Computed values

In4Ga5Sn2 (P2/m) by r2SCAN => reflectance at 450 nm 84 %, reflectance at 550 nm 85 %, reflectance at 633 nm 86 %, reflectance at 650 nm 86 %